DFT results

| crystal | case | method | remark | result |
|---|---|---|---|---|
| gas-phase reaction WCl(OH)5 → WCl(OH)4 + OH | - | a collision-limit estimate on ωB97M(2)//PBE0-D3(BJ) | not checked against measurements | log10 of an upper bound on the high-pressure rate constant in s⁻¹ (200 °C) -16.3; log10 of an upper bound on the high-pressure rate constant in s⁻¹ (300 °C) -10.3; log10 of an upper bound on the high-pressure rate constant in s⁻¹ (400 °C) -6.1 |
| gas-phase reaction SnH3(SiH3) → SnH3 + SiH3 | - | a collision-limit estimate on ωB97M-V//PBE0-D3(BJ) | not checked against measurements | log10 of an upper bound on the high-pressure rate constant in s⁻¹ (200 °C) -13.0; log10 of an upper bound on the high-pressure rate constant in s⁻¹ (300 °C) -7.7; log10 of an upper bound on the high-pressure rate constant in s⁻¹ (400 °C) -3.9 |
| gas-phase reaction SnH2Me2 → SnH2Me + Me | - | a collision-limit estimate on ωB97M-V//PBE0-D3(BJ) | not checked against measurements | log10 of an upper bound on the high-pressure rate constant in s⁻¹ (200 °C) -13.6; log10 of an upper bound on the high-pressure rate constant in s⁻¹ (300 °C) -8.0; log10 of an upper bound on the high-pressure rate constant in s⁻¹ (400 °C) -4.1 |
| gas-phase reaction B(OH) → B + OH | - | a collision-limit estimate on r²SCAN-D4//PBE0-D3(BJ) | not checked against measurements | log10 of an upper bound on the high-pressure rate constant in s⁻¹ (200 °C) -54.9; log10 of an upper bound on the high-pressure rate constant in s⁻¹ (300 °C) -42.5; log10 of an upper bound on the high-pressure rate constant in s⁻¹ (400 °C) -33.8 |
| the gas-phase reaction SnH3Et → SnH3 + Et | - | a collision-limit estimate on PBE0-D3(BJ) | not checked against measurements | log10 of an upper bound on the high-pressure rate constant in s⁻¹ (200 °C) -9.7; log10 of an upper bound on the high-pressure rate constant in s⁻¹ (300 °C) -4.8; log10 of an upper bound on the high-pressure rate constant in s⁻¹ (400 °C) -1.3 |
| gas-phase reaction ScCl3(NH3) → ScCl3 + NH3 | - | a collision-limit estimate on ωB97M(2)//PBE0-D3(BJ) | not checked against measurements | log10 of an upper bound on the high-pressure rate constant in s⁻¹ (200 °C) -0.3; log10 of an upper bound on the high-pressure rate constant in s⁻¹ (300 °C) 2.7; log10 of an upper bound on the high-pressure rate constant in s⁻¹ (400 °C) 4.8 |
| gas-phase reaction [Li(NEt2)]2 → 2 Li(NEt2) | - | a collision-limit estimate on r²SCAN-D4//PBE0-D3(BJ) | not checked against measurements | log10 of an upper bound on the high-pressure rate constant in s⁻¹ (200 °C) -3.9; log10 of an upper bound on the high-pressure rate constant in s⁻¹ (300 °C) 0.0; log10 of an upper bound on the high-pressure rate constant in s⁻¹ (400 °C) 2.8 |
| gas-phase reaction Zr(NH2)2(NMe2)2 → Zr(NH2)2(NMe2) + NMe2 | - | a collision-limit estimate on r²SCAN-D4//PBE0-D3(BJ) | not checked against measurements | log10 of an upper bound on the high-pressure rate constant in s⁻¹ (200 °C) -17.8; log10 of an upper bound on the high-pressure rate constant in s⁻¹ (300 °C) -11.3; log10 of an upper bound on the high-pressure rate constant in s⁻¹ (400 °C) -6.8 |
| gas-phase reaction AsMe → As + Me | - | a collision-limit estimate on PBE0-D3(BJ) | not checked against measurements | log10 of an upper bound on the high-pressure rate constant in s⁻¹ (200 °C) -10.4; log10 of an upper bound on the high-pressure rate constant in s⁻¹ (300 °C) -5.8; log10 of an upper bound on the high-pressure rate constant in s⁻¹ (400 °C) -2.6 |
| gas-phase reaction Si(CF3)4 → Si(CF3)3 + CF3 | - | a collision-limit estimate on r²SCAN-D4//PBE0-D3(BJ) | not checked against measurements | log10 of an upper bound on the high-pressure rate constant in s⁻¹ (200 °C) -14.3; log10 of an upper bound on the high-pressure rate constant in s⁻¹ (300 °C) -8.2; log10 of an upper bound on the high-pressure rate constant in s⁻¹ (400 °C) -3.9 |
| gas-phase reaction ZrF2(OH)2 → ZrF(OH)2 + F | - | a collision-limit estimate on ωB97M-V//PBE0-D3(BJ) | not checked against measurements | log10 of an upper bound on the high-pressure rate constant in s⁻¹ (200 °C) -54.9; log10 of an upper bound on the high-pressure rate constant in s⁻¹ (300 °C) -42.4; log10 of an upper bound on the high-pressure rate constant in s⁻¹ (400 °C) -33.7 |
| the gas-phase reaction TeMe(OSiMe3) → TeMe + OSiMe3 | - | a collision-limit estimate on PBE0-D3(BJ) | not checked against measurements; spin-orbit coupling is treated only roughly | log10 of an upper bound on the high-pressure rate constant in s⁻¹ (200 °C) -10.2; log10 of an upper bound on the high-pressure rate constant in s⁻¹ (300 °C) -5.1; log10 of an upper bound on the high-pressure rate constant in s⁻¹ (400 °C) -1.6 |
| gas-phase reaction ZrCl3(NC4H8) → ZrCl3 + NC4H8 | NC4H8: pyrrolidino | a collision-limit estimate on ωB97M(2)//PBE0-D3(BJ) | not checked against measurements | log10 of an upper bound on the high-pressure rate constant in s⁻¹ (200 °C) -22.8; log10 of an upper bound on the high-pressure rate constant in s⁻¹ (300 °C) -15.5; log10 of an upper bound on the high-pressure rate constant in s⁻¹ (400 °C) -10.4 |
| gas-phase reaction SnI4 → SnI3 + I | - | a collision-limit estimate on r²SCAN-D4//PBE0-D3(BJ) | not checked against measurements | log10 of an upper bound on the high-pressure rate constant in s⁻¹ (200 °C) -4.9; log10 of an upper bound on the high-pressure rate constant in s⁻¹ (300 °C) -1.0; log10 of an upper bound on the high-pressure rate constant in s⁻¹ (400 °C) 1.8 |
| the gas-phase reaction MgCp(NiPr2) → MgCp + NiPr2 | - | a collision-limit estimate on ωB97M-V//PBE0-D3(BJ) | not checked against measurements | log10 of an upper bound on the high-pressure rate constant in s⁻¹ (200 °C) -15.3; log10 of an upper bound on the high-pressure rate constant in s⁻¹ (300 °C) -9.4; log10 of an upper bound on the high-pressure rate constant in s⁻¹ (400 °C) -5.2 |
| the gas-phase reaction TeMe(OMe) → TeMe + OMe | - | a collision-limit estimate on ωB97M-V//PBE0-D3(BJ) | not checked against measurements; spin-orbit coupling is treated only roughly | log10 of an upper bound on the high-pressure rate constant in s⁻¹ (200 °C) -4.6; log10 of an upper bound on the high-pressure rate constant in s⁻¹ (300 °C) -0.7; log10 of an upper bound on the high-pressure rate constant in s⁻¹ (400 °C) 2.0 |
| gas-phase reaction CHBr3 → CBr3 + H | - | a collision-limit estimate on r²SCAN-D4//PBE0-D3(BJ) | not checked against measurements | log10 of an upper bound on the high-pressure rate constant in s⁻¹ (200 °C) -23.6; log10 of an upper bound on the high-pressure rate constant in s⁻¹ (300 °C) -16.5; log10 of an upper bound on the high-pressure rate constant in s⁻¹ (400 °C) -11.5 |
| gas-phase reaction NbHCl4 → NbCl4 + H | - | a collision-limit estimate on ωB97M(2)//PBE0-D3(BJ) | not checked against measurements | log10 of an upper bound on the high-pressure rate constant in s⁻¹ (200 °C) -4.2; log10 of an upper bound on the high-pressure rate constant in s⁻¹ (300 °C) -0.6; log10 of an upper bound on the high-pressure rate constant in s⁻¹ (400 °C) 1.9 |
| gas-phase reaction Hf(NH2)4 → Hf(NH2)3 + NH2 | - | a collision-limit estimate on CCSD(T)//PBE0-D3(BJ) | not checked against measurements | log10 of an upper bound on the high-pressure rate constant in s⁻¹ (200 °C) -30.5; log10 of an upper bound on the high-pressure rate constant in s⁻¹ (300 °C) -22.1; log10 of an upper bound on the high-pressure rate constant in s⁻¹ (400 °C) -16.2 |
| gas-phase reaction S(NH2)2 → S(NH2) + NH2 | - | a collision-limit estimate on PBE0-D3(BJ) | not checked against measurements | log10 of an upper bound on the high-pressure rate constant in s⁻¹ (200 °C) -8.5; log10 of an upper bound on the high-pressure rate constant in s⁻¹ (300 °C) -3.8; log10 of an upper bound on the high-pressure rate constant in s⁻¹ (400 °C) -0.5 |
| gas-phase reaction SiMe3(SiCl3) → SiMe3 + SiCl3 | - | a collision-limit estimate on r²SCAN-D4//PBE0-D3(BJ) | not checked against measurements | log10 of an upper bound on the high-pressure rate constant in s⁻¹ (200 °C) -15.7; log10 of an upper bound on the high-pressure rate constant in s⁻¹ (300 °C) -9.5; log10 of an upper bound on the high-pressure rate constant in s⁻¹ (400 °C) -5.2 |
| gas-phase reaction AlEt3(PMe3) → AlEt3 + PMe3 | - | a collision-limit estimate on r²SCAN-D4//PBE0-D3(BJ) | not checked against measurements | log10 of an upper bound on the high-pressure rate constant in s⁻¹ (200 °C) 7.9; log10 of an upper bound on the high-pressure rate constant in s⁻¹ (300 °C) 9.8; log10 of an upper bound on the high-pressure rate constant in s⁻¹ (400 °C) 11.1 |
| gas-phase reaction Hf(SiMe3)(OMe)3 → Hf(OMe)3 + SiMe3 | - | a collision-limit estimate on ωB97M(2)//PBE0-D3(BJ) | not checked against measurements | log10 of an upper bound on the high-pressure rate constant in s⁻¹ (200 °C) -9.0; log10 of an upper bound on the high-pressure rate constant in s⁻¹ (300 °C) -3.8; log10 of an upper bound on the high-pressure rate constant in s⁻¹ (400 °C) -0.1 |
| gas-phase reaction Mo(tBu)F5 → MoF5 + tBu | - | a collision-limit estimate on ωB97M-V//PBE0-D3(BJ) | not checked against measurements; unsure, as CCSD(T) disagrees; at the collision or kT/h limit | log10 of an upper bound on the high-pressure rate constant in s⁻¹ (400 °C) 13.1 |
| gas-phase reaction ZnMe(SH) → ZnMe + SH | - | a collision-limit estimate on r²SCAN-D4//PBE0-D3(BJ) | not checked against measurements | log10 of an upper bound on the high-pressure rate constant in s⁻¹ (200 °C) -22.8; log10 of an upper bound on the high-pressure rate constant in s⁻¹ (300 °C) -15.9; log10 of an upper bound on the high-pressure rate constant in s⁻¹ (400 °C) -11.1 |
| gas-phase reaction Ta(NEtMe)5 → Ta(NEtMe)4 + NEtMe | - | a collision-limit estimate on PBE0-D3(BJ) | not checked against measurements | log10 of an upper bound on the high-pressure rate constant in s⁻¹ (200 °C) -6.4; log10 of an upper bound on the high-pressure rate constant in s⁻¹ (300 °C) -1.5; log10 of an upper bound on the high-pressure rate constant in s⁻¹ (400 °C) 1.9 |
| gas-phase reaction TiCp2(OiPr)2 → TiCp2(OiPr) + OiPr | - | a collision-limit estimate on PBE0-D3(BJ) | not checked against measurements | log10 of an upper bound on the high-pressure rate constant in s⁻¹ (200 °C) -8.0; log10 of an upper bound on the high-pressure rate constant in s⁻¹ (300 °C) -3.0; log10 of an upper bound on the high-pressure rate constant in s⁻¹ (400 °C) 0.5 |
| gas-phase reaction NiMe2(cod) → NiMe2 + cod | cod: 1,5-cyclooctadiene | a collision-limit estimate on PBE0-D3(BJ) | not checked against measurements; a ground state's spin is unsure | log10 of an upper bound on the high-pressure rate constant in s⁻¹ (200 °C) 5.5; log10 of an upper bound on the high-pressure rate constant in s⁻¹ (300 °C) 8.1; log10 of an upper bound on the high-pressure rate constant in s⁻¹ (400 °C) 10.0 |
| the gas-phase reaction Ga(CH2Ph)Cl2 → GaCl2 + CH2Ph | - | a collision-limit estimate on PBE0-D3(BJ) | not checked against measurements | log10 of an upper bound on the high-pressure rate constant in s⁻¹ (200 °C) -8.2; log10 of an upper bound on the high-pressure rate constant in s⁻¹ (300 °C) -3.4; log10 of an upper bound on the high-pressure rate constant in s⁻¹ (400 °C) 0.0 |
| gas-phase reaction Nb(iBu)F4 → NbF4 + iBu | - | a collision-limit estimate on r²SCAN-D4//PBE0-D3(BJ) | not checked against measurements | log10 of an upper bound on the high-pressure rate constant in s⁻¹ (200 °C) -4.5; log10 of an upper bound on the high-pressure rate constant in s⁻¹ (300 °C) -0.3; log10 of an upper bound on the high-pressure rate constant in s⁻¹ (400 °C) 2.7 |
| gas-phase reaction SiCl2(AsH3) → SiCl2 + AsH3 | - | a collision-limit estimate on PBE0-D3(BJ) | not checked against measurements | log10 of an upper bound on the high-pressure rate constant in s⁻¹ (200 °C) 12.9 |
| the gas-phase reaction [InI3]2 → 2 InI3 | - | a collision-limit estimate on r²SCAN-D4//PBE0-D3(BJ) | not checked against measurements | log10 of an upper bound on the high-pressure rate constant in s⁻¹ (200 °C) 8.4; log10 of an upper bound on the high-pressure rate constant in s⁻¹ (300 °C) 10.3; log10 of an upper bound on the high-pressure rate constant in s⁻¹ (400 °C) 11.6 |